DFT results

compound; space group; case; experiment; theory; result
AlBN2; R3m; -; -; TM; theoretical minimum direct band gap 3.925 eV
InGaP2; P3m1; -; Ga0.5In0.5P (alloy, F-43m): band gap 1.92 eV (298 K, totally disordered alloy, near 1:1 Ga:In); r²SCAN; theoretical minimum direct band gap 1.026 eV
AlB2N3; I-4m2; (001)-plane biaxial strain: -0.5%; -; GLLB-SC; theoretical minimum direct band gap 5.863 eV
Be3Hg2ZnS6; P3m1; (0001)-plane biaxial strain: -3.6%; -; HSE; theoretical minimum direct band gap 0.586 eV
YAgSn2S4; P2/m; uniaxial strain ∥ [001]: -1%; -; DD-r2SCANH; theoretical minimum direct band gap 1.391 eV
titania; Ibam; -; TiO2 (anatase, I41/amd): smallest direct gap 3.5 eV; r²SCAN; theoretical minimum direct band gap 3.958 eV
β-gallium(III) nitride; -; under an applied pressure of 3 GPa; GaN (cubic, F-43m) at ambient pressure: band gap 3.3 eV; HSE; theoretical minimum direct band gap 3.111 eV
half-Heusler ZrRhBi; -; -; -; GGA-PBEsol; theoretical minimum direct band gap 1.251 eV
rhombohedral BiAlO3; R3c; -; -; HSE; theoretical minimum direct band gap 4.158 eV
cadmium diarsenide; I4122; (110)-plane biaxial strain: -3%; -; HSE; "theoretical minimum direct band gap 1.626 eV; E(ε) − E(0) 16.05 meV per atom; average in-plane stress (σ_xx + σ_yy)/2 (tensile > 0) -3.543 GPa"
monoclinic GaTe; C2/m; +4.5% uniaxial strain along [010]; unstrained GaTe (layered, C2/m): band gap 1.66 eV (300 K); HSE06+D3(BJ); theoretical minimum direct band gap 1.262 eV
Rb2AuAs; Cmcm; -; -; r2SCAN+rVV10; theoretical minimum direct band gap 1.203 eV
MgHgO2; R-3m; under an applied pressure of 4 GPa; -; GW (G0W0 from PBE); theoretical minimum direct band gap 3.354 eV
AuAlS2; C2/c; -; -; DD-r2SCANH; theoretical minimum direct band gap 2.321 eV
In2Al3As2Sb3; Imm2; in the unit cell of In2Ga3As2Sb3; -; HSE; theoretical minimum direct band gap 1.231 eV
magnesium boron nitride; P63/mmc; -; -; HSEsol; theoretical minimum direct band gap 2.452 eV